Calculated properties

Q: What does ωB97M-V/C-PCM//B3LYP-D4 give for the HF + Cd(OH)(TeH)(H2O)2 reaction yielding CdF(OH)(H2O)2 + TeH2 in water (in pure water, 1 M undissociated molecules, continuum solvation only) (remark: checked against only a few measurements)?
A: The Gibbs energy of reaction at 25 °C is 63.6 kJ/mol.

Q: What does TASK give for a silicon vacancy (V_Si) near the interface of SiO2 with (001)-oriented Si0.75Ge0.25 coherently strained to silicon (z = 3.5 Å into Si0.75Ge0.25, with z = 0 at interface 1, site surrounded by 1 Ge and 3 Si nearest neighbours) (remark: one site in one model; a nearby site is lower; a lower state of another sort isn't counted; includes a wider rearrangement of the stack; not converged with the cell's size; the same calculation in HSE06 missed its lab check)?
A: The transition level above valence band of Si0.75Ge0.25 (0/-1) is 0.31 eV and the transition level above valence band of Si0.75Ge0.25 (-1/-2) is 0.38 eV.

Q: What does DD-PBE0 on HSE06 geometries give for a Mg–Mn defect pair (Mg_Ga–Mn_Ga) in wurtzite gallium nitride (P63mc, no. 186) (charge -1, spin 2, about Cs symmetry, nucleus: Ga with 4 N at 1.93 to 1.95 Å, 3.18 Å from the atom with the most spin, mean of 2 alike)?
A: The quadrupole coupling eQVzz/h of ⁶⁹Ga is -4.03 MHz and the net spin on the atom (in its Voronoi cell) is 0.010 electrons.

Task: estimate the transition-state theory on rev-vdW-DF2//r²SCAN+rVV10 result for the etch step (*O)2SiF2 + HF(g) + MeOH(g) → (*O)SiF3 + *OH + CH3OH(g) (HF breaking the Si-O back bond, with MeOH as the proton's relay) on (0001) face of alpha-quartz SiO2 bearing 9.7 geminal silanols per square nanometer (1.44 nm² surface cell) (remark: r2SCAN+rVV10 missed its lab check on barriers; a higher saddle may lie on the way; a lower path may exist).
Answer: log10 of the rate constant of crossing the barrier in s⁻¹ (from the adsorbed state, 25 °C) -17.3, log10 of the rate constant of crossing the barrier in s⁻¹ (from the adsorbed state, 250 °C) -5.1 and log10 of the rate constant of crossing the barrier in s⁻¹ (from the adsorbed state, 600 °C) 1.5

Q: What does rev-vdW-DF2 with HSE06 band edges give for an Ar interstitial (Ar_i) in ordered In0.25Al0.75As (P-43m, no. 215) (ordered compound, μi set to the pure elements) (remark: a lower state may be missing; not checked against measurements)?
A: The formation energy with Fermi level in mid gap is 3.93 eV and the most stable charge with Fermi level in mid gap is 0.00 e.

Q: What does PBEsol on r²SCAN geometries give for an excess B atom in non-crystalline Ta36Si14N50 (atom relaxed after insertion at the largest voids, unweighted mean over sites) (remark: the same calculation in r2SCAN missed its lab check; a learned potential made the glass; the glass settled further at some sites; an estimate, as the glass settled further at some sites; single hops understate the barrier to diffusion)?
A: The solution energy at the easiest hop's saddle (against bulk B) is 1.21 eV.

Task: estimate the HSE06 on r²SCAN+rVV10 geometries result for HfO2 in the orthorhombic Pbcn structure with 6.25% Tm on the cation sublattice and 1.56% charge-compensating vacancies on the O sublattice (zero pressure, one Hf30Tm2O63 SQS) (remark: not checked against measurements; 4f levels left out).
Answer: highest filled level relative to the polar Pca21 phase's (aligned at the anions) -0.32 eV and lowest empty level relative to the polar Pca21 phase's (aligned at the anions) -0.24 eV

Task: estimate the hybrid DFT (HSE06) result for H at an O vacancy near the interface of HfO2/SiO2 on Si(001) (structural model 2) (depth 0.8 Å into a-SiO2 above interface 1, the upper Si(001) face) (remark: one site in one model).
Answer: net spin moment (charge state +1) 0.00 μB, length of the H atom's shortest bond, to Si (charge state +1) 1.531 Å and intrinsic atomic orbital (IAO) charge of the H atom (charge state +1) -0.21 e